Relaxed structures from a DFT study of the reaction O-H* + Nb(OEt)5 → O-Nb(OEt)4* + EtOH (first ligand exchange) on α-cristobalite SiO2(101) with 4.9 single silanols per nm²

They can include metastable forms, forms that only their symmetry keeps from distorting, and reference structures, such as a clean host or a free molecule. Many lattices were held, and may come from another functional. Learned potentials proposed many of the starting structures, and made any amorphous part.

A slab (10 C, 41 H, 1 Nb, 69 O and 32 Si atoms), relaxed in r2SCAN+rVV10 with the first 40 atoms held:
153
Lattice="12.8567 0 0 -2.0524 12.6918 0 0 0 27.5" pbc="T T F"
H 7.08 2.814 6
H 3.353 5.987 6
H -0.375 9.16 6
H 8.755 12.333 6
H 1.73 0.184 6.474
H 10.859 3.357 6.474
H 7.132 6.53 6.474
H 3.405 9.703 6.474
O 5.86 1.102 7.332
O 2.133 4.275 7.332
O 11.262 7.448 7.332
O 7.535 10.621 7.332
Si 6.589 2.542 7.355
Si 2.862 5.715 7.355
Si -0.866 8.888 7.355
Si 8.264 12.061 7.355
Si 2.254 0.295 7.843
O 9.267 0.518 7.773
Si 11.383 3.467 7.843
O 5.539 3.691 7.773
Si 7.656 6.64 7.843
O 1.812 6.864 7.773
Si 3.929 9.813 7.843
O 10.941 10.037 7.773
O 0 2.816 7.898
O 9.129 5.989 7.898
O 5.402 9.162 7.898
O 1.675 12.335 7.898
Si 5.232 0.017 8.345
O 2.383 1.84 8.29
Si 1.505 3.19 8.345
O 11.512 5.013 8.29
Si 10.634 6.363 8.345
O 7.785 8.186 8.29
Si 6.907 9.536 8.345
O 4.058 11.358 8.29
O 7.806 2.577 8.414
O 4.078 5.75 8.414
O 0.351 8.923 8.414
O 9.481 12.096 8.414
Si 10.777 11.238 8.849
Si 9.106 1.72 8.854
O 10.409 2.674 8.868
Si 5.377 4.897 8.866
O 6.687 5.841 8.866
Si 1.646 8.068 8.855
O 2.957 9.013 8.867
O -0.774 12.191 8.867
O 5.276 0.633 9.835
O 1.534 3.81 9.835
O 10.648 6.987 9.832
O 6.996 10.154 9.823
O 10.538 10.665 10.337
O 8.91 1.156 10.36
O 5.175 4.402 10.398
O 1.393 7.531 10.358
O 0.045 2.148 11.235
O 5.513 8.43 11.16
Si 6.295 9.85 11.234
O 1.708 11.646 11.187
Si 4.587 0.344 11.262
Si 0.861 3.549 11.273
O 9.218 5.293 11.255
Si 9.987 6.724 11.275
O 5.254 11.065 11.489
O 3.607 1.58 11.601
O -0.14 4.768 11.616
O 8.955 7.914 11.626
Si 9.357 1.334 11.907
Si 1.887 7.72 11.889
Si 11.033 10.856 11.864
Si 5.607 4.578 11.956
O 3.36 7.087 12.035
O -0.36 10.215 12.044
O 10.836 0.749 12.168
O 7.088 3.983 12.188
O 9.418 2.886 12.346
O 2.005 9.271 12.338
O -1.691 12.421 12.258
O 5.74 0.286 12.405
Si 12.393 1.109 12.379
O 2.01 3.521 12.414
Si 8.647 4.304 12.413
O 11.15 6.744 12.398
Si 4.878 7.529 12.364
O 7.413 9.878 12.401
Si 1.162 10.657 12.365
O 5.677 6.12 12.458
Si 5.036 12.135 12.677
O 8.313 0.487 12.82
Si 3.345 2.673 12.765
Si -0.384 5.889 12.76
Si 8.755 9.045 12.776
O 9.986 10.093 12.828
O 4.581 3.715 12.868
O 0.872 6.904 12.856
O 5.007 8.499 13.641
O -0.224 1.793 13.844
H 4.921 10.232 13.778
O 1.307 11.465 13.756
O 8.872 5.02 13.864
O 4.877 11.195 14.02
H 3.286 0.957 14.201
H 0.684 1.738 14.176
O 3.045 1.898 14.166
H 9.789 5.055 14.175
O -0.721 5.159 14.179
O 8.607 8.354 14.234
H -0.409 4.252 14.286
H 8.491 7.396 14.251
H 1.87 11.07 14.493
H 6.051 1.633 14.573
H 4.976 8.516 14.66
H 7.497 12.354 14.993
H 1.193 9.023 15.088
H 7.415 10.592 15.092
H 2.796 8.287 15.184
C 6.317 1.454 15.623
O 2.698 10.308 15.594
H 7.414 1.45 15.701
H 6.156 6.736 15.665
C 2.124 9.006 15.67
C 7.426 11.511 15.692
O 5.838 0.177 15.999
O 5.027 9.164 16.055
H 9.535 11.437 16.079
H 6.071 3.515 16.166
Nb 4.375 11.087 16.309
H 4.624 2.522 16.417
H 7.052 8.927 16.439
O 6.205 11.615 16.397
C 5.714 2.535 16.495
C 8.602 11.514 16.645
C 6.012 7.062 16.701
C 6.083 8.572 16.811
H 5.043 6.692 17.047
H 1.357 7.612 17.106
C 1.844 8.591 17.097
H 8.624 12.437 17.229
H 6.796 6.6 17.308
H 8.547 10.667 17.334
H 5.999 2.394 17.542
H 1.183 9.311 17.585
H 2.771 8.527 17.672
H 5.99 8.887 17.859
O 4.016 10.979 18.147
H 7.636 0.349 18.879
H 3.108 12.669 18.863
C 3.795 11.886 19.213
C 5.1 12.487 19.688
H 3.298 11.333 20.019
H 5.785 11.704 20.021
H 6.972 0.478 20.523

A slab (10 C, 41 H, 1 Nb, 69 O and 32 Si atoms), relaxed in r2SCAN+rVV10 with the first 40 atoms held:
153
Lattice="12.8567 0 0 -2.0524 12.6918 0 0 0 27.5" pbc="T T F"
H 7.08 2.814 6
H 3.353 5.987 6
H -0.375 9.16 6
H 8.755 12.333 6
H 1.73 0.184 6.474
H 10.859 3.357 6.474
H 7.132 6.53 6.474
H 3.405 9.703 6.474
O 5.86 1.102 7.332
O 2.133 4.275 7.332
O 11.262 7.448 7.332
O 7.535 10.621 7.332
Si 6.589 2.542 7.355
Si 2.862 5.715 7.355
Si -0.866 8.888 7.355
Si 8.264 12.061 7.355
Si 2.254 0.295 7.843
O 9.267 0.518 7.773
Si 11.383 3.467 7.843
O 5.539 3.691 7.773
Si 7.656 6.64 7.843
O 1.812 6.864 7.773
Si 3.929 9.813 7.843
O 10.941 10.037 7.773
O 0 2.816 7.898
O 9.129 5.989 7.898
O 5.402 9.162 7.898
O 1.675 12.335 7.898
Si 5.232 0.017 8.345
O 2.383 1.84 8.29
Si 1.505 3.19 8.345
O 11.512 5.013 8.29
Si 10.634 6.363 8.345
O 7.785 8.186 8.29
Si 6.907 9.536 8.345
O 4.058 11.358 8.29
O 7.806 2.577 8.414
O 4.078 5.75 8.414
O 0.351 8.923 8.414
O 9.481 12.096 8.414
Si 10.775 11.238 8.847
Si 9.105 1.718 8.856
O 10.409 2.673 8.868
Si 5.378 4.899 8.87
O 6.692 5.837 8.863
Si 1.646 8.067 8.855
O 2.955 9.015 8.866
O -0.775 12.191 8.866
O 5.273 0.627 9.84
O 1.53 3.805 9.837
O 10.646 6.981 9.835
O 7.024 10.157 9.816
O 10.53 10.663 10.333
O 8.905 1.153 10.362
O 5.175 4.428 10.41
O 1.385 7.532 10.357
O 5.533 8.416 11.128
O 0.031 2.149 11.24
Si 6.3 9.835 11.212
O 1.683 11.657 11.19
Si 4.588 0.338 11.27
Si 0.855 3.547 11.275
O 9.24 5.276 11.274
Si 9.993 6.716 11.28
O 5.253 11.054 11.431
O 3.633 1.59 11.623
O -0.141 4.769 11.619
O 8.954 7.901 11.629
Si 9.335 1.313 11.914
Si 1.901 7.72 11.882
Si 11.022 10.855 11.86
Si 5.598 4.631 11.969
O 3.375 7.104 12.01
O -0.373 10.211 12.04
O 10.823 0.747 12.18
O 7.075 4.016 12.204
O 1.997 9.274 12.332
O -1.703 12.419 12.255
O 5.735 0.238 12.417
Si 12.38 1.107 12.38
O 9.374 2.862 12.371
O 2.002 3.513 12.416
Si 8.638 4.3 12.428
O 11.16 6.753 12.399
Si 4.88 7.591 12.394
O 7.412 9.878 12.389
Si 1.147 10.651 12.356
O 5.674 6.162 12.486
Si 5.031 12.071 12.658
O 8.303 0.436 12.818
Si 3.354 2.694 12.772
Si -0.375 5.897 12.759
Si 8.748 9.042 12.767
O 9.978 10.091 12.827
O 4.571 3.754 12.875
O 0.887 6.901 12.855
O 4.962 8.548 13.663
H 4.897 10.039 13.71
O -0.232 1.782 13.85
O 1.276 11.448 13.761
O 8.878 5.012 13.881
O 4.881 11.07 13.954
H 3.327 1.001 14.234
H 0.682 1.741 14.169
O 3.064 1.934 14.185
H 9.801 5.064 14.171
O -0.715 5.169 14.181
H 8.457 7.402 14.239
O 8.607 8.355 14.232
H -0.399 4.264 14.29
H 6.113 1.881 14.45
H 1.866 11.079 14.468
H 7.516 10.772 14.936
H 7.62 12.534 14.927
H 2.866 8.325 15.149
H 5.089 8.764 15.053
H 1.254 9.046 15.184
C 6.363 1.596 15.478
H 7.458 1.565 15.569
H 6.272 6.78 15.628
O 2.781 10.329 15.624
C 7.509 11.66 15.58
O 5.86 0.285 15.71
C 2.221 9.018 15.701
O 5.151 9.188 16.019
Nb 4.42 11.251 16.139
H 9.591 11.558 16.071
O 6.247 11.749 16.218
H 6.146 3.576 16.268
H 7.207 9.009 16.262
H 4.67 2.595 16.351
C 5.756 2.572 16.461
C 8.631 11.61 16.592
C 6.237 7.129 16.664
C 6.284 8.639 16.717
H 5.325 6.745 17.127
C 2.041 8.581 17.138
H 7.099 6.71 17.191
H 1.568 7.595 17.165
H 8.543 10.732 17.237
H 8.626 12.505 17.22
H 6.006 2.292 17.489
H 3.005 8.521 17.648
H 6.224 9.011 17.745
H 1.406 9.286 17.679
O 4.161 11.166 17.989
H 7.873 0.429 18.834
H 6.513 11.549 19.244
C 4.356 11.609 19.312
C 5.715 12.253 19.49
H 3.552 12.317 19.551
H 4.243 10.742 19.975
H 5.841 12.579 20.526

A slab (10 C, 41 H, 1 Nb, 69 O and 32 Si atoms), relaxed in r2SCAN+rVV10 with the first 40 atoms held:
153
Lattice="12.8567 0 0 -2.0524 12.6918 0 0 0 27.5" pbc="T T F"
H 7.08 2.814 6
H 3.353 5.987 6
H -0.375 9.16 6
H 8.755 12.333 6
H 1.73 0.184 6.474
H 10.859 3.357 6.474
H 7.132 6.53 6.474
H 3.405 9.703 6.474
O 5.86 1.102 7.332
O 2.133 4.275 7.332
O 11.262 7.448 7.332
O 7.535 10.621 7.332
Si 6.589 2.542 7.355
Si 2.862 5.715 7.355
Si -0.866 8.888 7.355
Si 8.264 12.061 7.355
Si 2.254 0.295 7.843
O 9.267 0.518 7.773
Si 11.383 3.467 7.843
O 5.539 3.691 7.773
Si 7.656 6.64 7.843
O 1.812 6.864 7.773
Si 3.929 9.813 7.843
O 10.941 10.037 7.773
O 0 2.816 7.898
O 9.129 5.989 7.898
O 5.402 9.162 7.898
O 1.675 12.335 7.898
Si 5.232 0.017 8.345
O 2.383 1.84 8.29
Si 1.505 3.19 8.345
O 11.512 5.013 8.29
Si 10.634 6.363 8.345
O 7.785 8.186 8.29
Si 6.907 9.536 8.345
O 4.058 11.358 8.29
O 7.806 2.577 8.414
O 4.078 5.75 8.414
O 0.351 8.923 8.414
O 9.481 12.096 8.414
Si 10.776 11.238 8.847
Si 9.105 1.719 8.855
O 10.409 2.673 8.868
Si 5.378 4.899 8.87
O 6.692 5.837 8.863
Si 1.645 8.067 8.855
O 2.955 9.015 8.867
O -0.775 12.192 8.866
O 5.27 0.628 9.839
O 1.53 3.805 9.837
O 10.647 6.98 9.835
O 7.024 10.156 9.817
O 10.534 10.664 10.335
O 8.905 1.154 10.361
O 5.175 4.429 10.411
O 1.383 7.534 10.357
O 5.531 8.413 11.124
O 0.03 2.151 11.24
Si 6.297 9.833 11.211
O 1.679 11.658 11.193
Si 4.585 0.34 11.269
Si 0.854 3.548 11.274
O 9.236 5.277 11.275
Si 9.991 6.716 11.28
O 5.249 11.052 11.428
O 3.63 1.591 11.623
O -0.143 4.77 11.617
O 8.954 7.904 11.625
Si 9.334 1.315 11.913
Si 1.897 7.721 11.883
Si 11.02 10.858 11.864
Si 5.595 4.633 11.971
O 3.372 7.104 12.01
O -0.375 10.215 12.054
O 10.822 0.751 12.182
O 7.071 4.019 12.209
O 1.994 9.275 12.335
O -1.705 12.422 12.257
O 5.734 0.239 12.413
Si 12.379 1.11 12.382
O 9.37 2.863 12.371
O 1.999 3.514 12.417
Si 8.635 4.301 12.43
O 11.157 6.752 12.401
Si 4.876 7.594 12.393
O 7.407 9.876 12.389
Si 1.148 10.653 12.362
O 5.67 6.164 12.489
Si 5.03 12.073 12.653
O 8.302 0.436 12.813
Si 3.351 2.695 12.772
Si -0.377 5.897 12.759
Si 8.746 9.042 12.764
O 9.973 10.095 12.827
O 4.567 3.756 12.876
O 0.884 6.903 12.856
O 4.955 8.556 13.658
H 4.889 10.047 13.709
O 1.285 11.452 13.766
O -0.233 1.787 13.85
O 8.876 5.012 13.883
O 4.879 11.078 13.953
H 3.318 0.999 14.23
H 0.681 1.748 14.169
O 3.06 1.933 14.184
H 9.8 5.064 14.172
O -0.716 5.167 14.181
H 8.466 7.396 14.233
O 8.608 8.351 14.228
H -0.401 4.261 14.287
H 6.164 1.829 14.386
H 1.882 11.092 14.471
H 7.647 12.452 14.841
H 7.515 10.695 14.936
H 5.102 8.778 15.047
H 2.877 8.36 15.135
H 1.266 9.08 15.217
C 6.423 1.603 15.426
H 7.518 1.563 15.506
C 7.534 11.612 15.537
H 6.303 6.814 15.552
O 2.802 10.355 15.645
O 5.909 0.312 15.737
C 2.245 9.043 15.713
O 5.177 9.204 16.01
H 9.622 11.478 15.996
H 6.232 3.631 16.074
Nb 4.452 11.268 16.146
O 6.286 11.749 16.194
H 4.753 2.671 16.261
H 7.23 9.019 16.277
C 5.84 2.648 16.35
C 8.675 11.59 16.53
C 6.258 7.127 16.6
C 6.301 8.634 16.706
H 5.341 6.725 17.039
H 7.115 6.691 17.121
C 2.095 8.581 17.145
H 8.708 12.521 17.102
H 1.626 7.593 17.164
H 8.574 10.755 17.229
H 6.111 2.444 17.39
H 3.069 8.516 17.634
H 6.225 8.97 17.744
H 1.467 9.274 17.711
O 4.218 11.184 18
H 6.404 12.47 18.889
C 4.437 11.683 19.3
H 3.942 12.66 19.375
H 6.404 10.831 19.553
C 5.915 11.807 19.605
H 3.944 11.004 20.006
H 6.055 12.209 20.612

A slab (10 C, 41 H, 1 Nb, 69 O and 32 Si atoms), relaxed in r2SCAN+rVV10 with the first 40 atoms held:
153
Lattice="12.8567 0 0 -2.0524 12.6918 0 0 0 27.5" pbc="T T F"
H 7.08 2.814 6
H 3.353 5.987 6
H -0.375 9.16 6
H 8.755 12.333 6
H 1.73 0.184 6.474
H 10.859 3.357 6.474
H 7.132 6.53 6.474
H 3.405 9.703 6.474
O 5.86 1.102 7.332
O 2.133 4.275 7.332
O 11.262 7.448 7.332
O 7.535 10.621 7.332
Si 6.589 2.542 7.355
Si 2.862 5.715 7.355
Si -0.866 8.888 7.355
Si 8.264 12.061 7.355
Si 2.254 0.295 7.843
O 9.267 0.518 7.773
Si 11.383 3.467 7.843
O 5.539 3.691 7.773
Si 7.656 6.64 7.843
O 1.812 6.864 7.773
Si 3.929 9.813 7.843
O 10.941 10.037 7.773
O 0 2.816 7.898
O 9.129 5.989 7.898
O 5.402 9.162 7.898
O 1.675 12.335 7.898
Si 5.232 0.017 8.345
O 2.383 1.84 8.29
Si 1.505 3.19 8.345
O 11.512 5.013 8.29
Si 10.634 6.363 8.345
O 7.785 8.186 8.29
Si 6.907 9.536 8.345
O 4.058 11.358 8.29
O 7.806 2.577 8.414
O 4.078 5.75 8.414
O 0.351 8.923 8.414
O 9.481 12.096 8.414
Si 10.777 11.238 8.848
Si 9.107 1.719 8.855
O 10.409 2.676 8.866
Si 5.379 4.897 8.863
O 6.686 5.844 8.866
Si 1.643 8.067 8.851
O 2.958 9.009 8.869
O -0.774 12.191 8.867
O 5.269 0.622 9.842
O 1.533 3.81 9.835
O 10.657 6.988 9.831
O 6.999 10.152 9.825
O 1.365 7.524 10.348
O 10.54 10.66 10.335
O 8.916 1.155 10.357
O 5.184 4.399 10.395
O 0.062 2.123 11.229
O 9.227 5.286 11.244
O 5.496 8.467 11.18
Si 6.3 9.882 11.245
O 1.73 11.626 11.215
Si 4.611 0.327 11.287
Si 0.864 3.531 11.272
Si 9.996 6.715 11.27
O 5.274 11.092 11.513
O 3.621 1.562 11.629
O -0.151 4.738 11.622
O 8.961 7.901 11.62
Si 9.357 1.325 11.906
Si 5.618 4.579 11.949
Si 1.879 7.69 11.871
Si 11.045 10.841 11.86
O 3.356 7.049 11.962
O -0.348 10.195 12.03
O 10.842 0.74 12.161
O 7.099 3.991 12.195
O 9.435 2.884 12.337
Si 4.857 7.511 12.325
O 2.017 9.233 12.342
O -1.686 12.402 12.265
O 5.751 0.275 12.43
Si 12.398 1.091 12.375
O 2.015 3.513 12.408
Si 8.663 4.298 12.406
O 5.685 6.128 12.441
O 11.157 6.731 12.397
O 7.417 9.857 12.414
Si 1.174 10.623 12.373
O 8.316 0.504 12.824
Si 3.355 2.676 12.77
Si -0.384 5.866 12.76
Si 8.765 9.029 12.771
O 9.998 10.073 12.823
Si 5.046 12.113 12.76
O 4.588 3.725 12.861
O 0.883 6.867 12.85
O 4.908 8.351 13.731
H 4.807 9.327 13.655
O -0.218 1.778 13.84
O 1.286 11.386 13.789
O 8.9 5.02 13.856
O 4.917 11.214 14.075
H 0.692 1.725 14.168
O 3.041 1.955 14.195
H 9.819 5.033 14.164
O -0.726 5.145 14.184
H 8.569 7.359 14.227
O 8.614 8.324 14.225
H 3.417 1.074 14.339
H -0.411 4.238 14.295
H 6.142 2.007 14.397
H 1.921 11.055 14.482
H 9.646 0.21 14.947
H 7.546 11.144 14.85
C 6.352 1.778 15.449
H 2.858 8.379 15.387
H 5.177 8.782 15.403
H 1.274 9.151 15.449
H 7.442 1.733 15.575
C 7.532 11.99 15.552
O 5.81 0.491 15.733
O 2.851 10.422 15.663
C 2.272 9.149 15.907
H 6.549 6.942 15.983
H 9.637 11.939 15.955
H 6.151 3.808 16.096
Nb 4.469 11.469 16.065
H 4.659 2.858 16.224
O 5.297 9.32 16.214
H 7.376 9.285 16.189
O 6.296 11.997 16.239
C 5.742 2.826 16.353
C 8.698 11.928 16.515
C 6.554 8.929 16.813
C 6.613 7.427 16.963
H 8.67 11.018 17.12
H 10.739 0.098 17.186
H 5.971 2.615 17.4
H 7.565 7.136 17.415
C 2.17 8.839 17.385
H 1.654 7.885 17.525
H 5.798 7.057 17.589
H 3.162 8.769 17.835
H 6.592 9.441 17.776
H 1.607 9.619 17.905
O 4.256 11.333 17.933
H 6.667 11.583 19.081
C 4.571 11.093 19.275
H 4.721 10.013 19.418
H 7.696 0.247 19.559
C 5.807 11.867 19.692
H 3.706 11.382 19.887
H 6.039 11.677 20.743

A slab (10 C, 41 H, 1 Nb, 69 O and 32 Si atoms), relaxed in r2SCAN+rVV10 with the first 40 atoms held:
153
Lattice="12.8567 0 0 -2.0524 12.6918 0 0 0 27.5" pbc="T T F"
H 7.08 2.814 6
H 3.353 5.987 6
H -0.375 9.16 6
H 8.755 12.333 6
H 1.73 0.184 6.474
H 10.859 3.357 6.474
H 7.132 6.53 6.474
H 3.405 9.703 6.474
O 5.86 1.102 7.332
O 2.133 4.275 7.332
O 11.262 7.448 7.332
O 7.535 10.621 7.332
Si 6.589 2.542 7.355
Si 2.862 5.715 7.355
Si -0.866 8.888 7.355
Si 8.264 12.061 7.355
Si 2.254 0.295 7.843
O 9.267 0.518 7.773
Si 11.383 3.467 7.843
O 5.539 3.691 7.773
Si 7.656 6.64 7.843
O 1.812 6.864 7.773
Si 3.929 9.813 7.843
O 10.941 10.037 7.773
O 0 2.816 7.898
O 9.129 5.989 7.898
O 5.402 9.162 7.898
O 1.675 12.335 7.898
Si 5.232 0.017 8.345
O 2.383 1.84 8.29
Si 1.505 3.19 8.345
O 11.512 5.013 8.29
Si 10.634 6.363 8.345
O 7.785 8.186 8.29
Si 6.907 9.536 8.345
O 4.058 11.358 8.29
O 7.806 2.577 8.414
O 4.078 5.75 8.414
O 0.351 8.923 8.414
O 9.481 12.096 8.414
Si 5.381 4.897 8.848
Si 10.772 11.235 8.849
Si 9.108 1.719 8.854
O 10.408 2.677 8.866
O 6.683 5.85 8.864
Si 1.65 8.068 8.856
O 2.957 9.018 8.865
O -0.776 12.186 8.868
O 5.25 0.632 9.839
O 1.536 3.797 9.844
O 10.666 6.996 9.827
O 6.949 10.187 9.819
O 10.492 10.637 10.32
O 8.932 1.15 10.361
O 5.196 4.344 10.352
O 1.454 7.509 10.36
O 0.069 2.119 11.246
O 9.231 5.294 11.225
O 5.488 8.491 11.177
Si 6.28 9.903 11.249
O 1.72 11.663 11.24
Si 4.58 0.369 11.286
Si 0.873 3.527 11.289
Si 10.001 6.721 11.263
O 3.62 1.616 11.642
O -0.135 4.747 11.626
O 8.957 7.903 11.606
O 5.246 11.089 11.605
Si 11.041 10.796 11.833
Si 9.404 1.34 11.899
Si 5.661 4.565 11.884
Si 1.923 7.72 11.898
O -0.351 10.143 11.922
O 7.13 3.942 12.138
O 3.404 7.112 12.12
O 10.869 0.728 12.171
O -1.676 12.357 12.224
O 9.493 2.899 12.312
O 5.79 6.125 12.289
Si 4.946 7.498 12.345
O 2.031 9.275 12.317
O 5.753 0.34 12.408
Si 12.437 1.057 12.377
O 2.003 3.506 12.447
Si 8.682 4.292 12.381
O 11.157 6.737 12.394
O 7.428 9.907 12.388
Si 1.132 10.631 12.364
Si 8.743 9.033 12.748
Si 5.045 12.218 12.741
O 8.344 0.544 12.834
Si 3.381 2.727 12.801
O 4.592 3.805 12.817
Si -0.37 5.886 12.755
O 0.891 6.894 12.837
O 10.019 10.02 12.827
O 8.905 5.003 13.837
O 5.158 8.263 13.778
O 1.081 11.351 13.783
O -0.142 1.696 13.851
H 6.185 2.408 13.944
H 6.055 8.221 14.143
H 4.833 10.467 14.149
H 0.757 1.584 14.191
H 9.81 4.957 14.179
O -0.724 5.186 14.185
O 8.389 8.314 14.169
O 4.907 11.437 14.19
O 3.168 2.062 14.258
H 8.694 7.405 14.285
H -0.286 4.352 14.388
H 1.737 11.275 14.542
H 3.902 1.552 14.658
H 1.501 8.804 14.927
C 6.39 2.204 14.997
H 7.465 2.027 15.099
H 9.594 2.071 15.127
H 7.52 12.281 15.201
O 5.698 1.016 15.366
H 6.521 4.274 15.537
H 3.148 8.546 15.536
H 6.712 9.824 15.716
H 4.907 3.578 15.774
C 2.117 8.762 15.827
O 2.592 11.148 15.837
H 11.09 1.488 15.858
C 5.979 3.378 15.859
C 10.008 1.551 15.995
C 9.422 0.159 16.129
O 8.046 0.205 16.427
H 5.355 7.782 16.357
H 1.752 7.938 16.448
Nb 4.248 12.131 16.369
C 2.049 10.064 16.596
C 6.254 9.718 16.713
H 1.006 10.317 16.834
O 5.031 10.405 16.755
H 9.795 2.143 16.888
H 6.222 3.186 16.908
H 7.882 12.31 16.936
H 3.162 0.359 17.045
H 7.011 7.717 16.998
C 6.057 8.251 17.05
H 6.953 10.174 17.428
H 2.601 9.973 17.539
H 3.888 1.892 17.555
C 3.459 0.954 17.913
H 5.656 8.145 18.061
O 3.592 12.579 18.069
H 2.565 1.181 18.501
C 4.455 0.197 18.769
H 1.966 11.949 19.132
H 4.74 0.79 19.647

A slab (10 C, 41 H, 1 Nb, 69 O and 32 Si atoms), relaxed in r2SCAN+rVV10 with the first 40 atoms held:
153
Lattice="12.8567 0 0 -2.0524 12.6918 0 0 0 27.5" pbc="T T F"
H 7.08 2.814 6
H 3.353 5.987 6
H -0.375 9.16 6
H 8.755 12.333 6
H 1.73 0.184 6.474
H 10.859 3.357 6.474
H 7.132 6.53 6.474
H 3.405 9.703 6.474
O 5.86 1.102 7.332
O 2.133 4.275 7.332
O 11.262 7.448 7.332
O 7.535 10.621 7.332
Si 6.589 2.542 7.355
Si 2.862 5.715 7.355
Si -0.866 8.888 7.355
Si 8.264 12.061 7.355
Si 2.254 0.295 7.843
O 9.267 0.518 7.773
Si 11.383 3.467 7.843
O 5.539 3.691 7.773
Si 7.656 6.64 7.843
O 1.812 6.864 7.773
Si 3.929 9.813 7.843
O 10.941 10.037 7.773
O 0 2.816 7.898
O 9.129 5.989 7.898
O 5.402 9.162 7.898
O 1.675 12.335 7.898
Si 5.232 0.017 8.345
O 2.383 1.84 8.29
Si 1.505 3.19 8.345
O 11.512 5.013 8.29
Si 10.634 6.363 8.345
O 7.785 8.186 8.29
Si 6.907 9.536 8.345
O 4.058 11.358 8.29
O 7.806 2.577 8.414
O 4.078 5.75 8.414
O 0.351 8.923 8.414
O 9.481 12.096 8.414
Si 5.381 4.897 8.848
Si 10.772 11.235 8.848
Si 9.108 1.719 8.854
O 10.407 2.677 8.866
O 6.683 5.85 8.864
Si 1.65 8.068 8.856
O 2.956 9.018 8.865
O -0.776 12.186 8.868
O 5.25 0.632 9.839
O 1.535 3.799 9.842
O 10.662 6.997 9.827
O 6.952 10.187 9.818
O 10.491 10.636 10.319
O 8.936 1.147 10.359
O 5.197 4.347 10.354
O 1.455 7.509 10.361
O 0.061 2.127 11.243
O 9.222 5.305 11.231
O 5.487 8.496 11.183
Si 6.277 9.908 11.246
O 1.717 11.665 11.242
Si 4.577 0.371 11.286
Si 0.869 3.533 11.287
Si 9.998 6.728 11.265
O 3.618 1.62 11.639
O -0.137 4.755 11.623
O 8.958 7.915 11.609
O 5.244 11.099 11.589
Si 11.04 10.802 11.831
Si 9.404 1.344 11.898
Si 5.659 4.569 11.887
Si 1.922 7.723 11.9
O -0.354 10.146 11.923
O 7.127 3.945 12.145
O 3.404 7.116 12.126
O 10.868 0.733 12.18
O -1.674 12.364 12.213
O 9.492 2.904 12.302
O 5.788 6.129 12.294
O 2.029 9.278 12.317
O 5.747 0.342 12.412
Si 12.437 1.062 12.376
O 2 3.511 12.444
Si 8.68 4.296 12.383
O 11.154 6.743 12.395
Si 4.945 7.504 12.352
O 7.423 9.917 12.388
Si 1.129 10.633 12.366
Si 8.74 9.046 12.749
Si 5.042 12.221 12.732
O 8.338 0.551 12.83
Si 3.377 2.731 12.798
O 4.589 3.808 12.818
Si -0.373 5.891 12.754
O 0.89 6.897 12.838
O 10.015 10.034 12.829
O -0.131 1.698 13.849
O 8.906 4.996 13.843
O 5.157 8.272 13.784
O 1.076 11.349 13.787
H 6.168 2.422 13.974
H 6.061 8.253 14.137
H 4.816 10.456 14.117
H 0.77 1.584 14.184
H 9.814 4.952 14.181
O -0.728 5.189 14.183
O 8.384 8.332 14.172
O 4.908 11.424 14.172
O 3.158 2.063 14.253
H 8.703 7.429 14.299
H -0.283 4.359 14.39
H 1.747 11.299 14.536
H 3.885 1.546 14.653
H 1.784 8.751 14.941
C 6.377 2.224 15.028
H 7.541 12.343 15.048
H 7.456 2.063 15.129
H 9.596 2.134 15.14
O 5.703 1.03 15.406
H 6.467 4.301 15.56
H 11.116 1.512 15.788
H 4.87 3.569 15.809
H 3.305 8.58 15.84
O 2.601 11.188 15.823
C 5.946 3.395 15.886
C 2.236 8.784 15.935
H 6.862 10.041 15.905
C 9.459 0.159 16.014
C 10.038 1.559 15.958
O 8.091 0.185 16.341
Nb 4.283 12.122 16.356
H 1.782 7.993 16.539
H 5.96 8.617 16.459
C 2.007 10.132 16.585
C 6.223 9.655 16.714
H 0.933 10.347 16.656
O 5.042 10.409 16.791
H 7.937 12.258 16.774
H 9.845 2.087 16.896
H 6.201 3.212 16.935
H 2.422 10.143 17.6
H 4.334 1.42 17.678
H 7.897 9.109 17.959
C 6.97 9.684 18.034
O 3.639 12.613 18.058
H 7.216 10.713 18.308
C 4.584 0.705 18.473
H 3.723 0.037 18.605
H 6.355 9.258 18.829
H 5.772 2.082 19.628
C 4.911 1.422 19.764
H 4.059 2.026 20.085
H 5.147 0.706 20.554
